Computed values

| crystal | space group | theory | volume per atom [A^3/atom] |
|---|---|---|---|
| Rb₂BaCd₂O₄ (rubidium barium cadmium oxide) | C2/m, no. 12 | PBEsol | 21 |